Computed values

Task: estimate the HSE06 result for Al on Si's site next to S on Si's site in diamond cubic Si [Fd-3m] (charge 0, spin 1/2, about Cs symmetry, nucleus: Si with 4 Si at 2.35 to 2.36 Å, 3.65 Å from the atom with the most spin, mean of 2 alike) (remark: the isotropic part lacks core polarization).
Answer: ²⁹Si Fermi contact term -34.2 MHz and ²⁹Si anisotropic hyperfine parameter b (with A∥ = a + 2b) -2.05 MHz